Calculated properties

* In2Sb [I4/mmm]: DFT-LDA D_calc 7.36 g/cc, total density of states (TDOS) at E_F 0.38 per eV per atom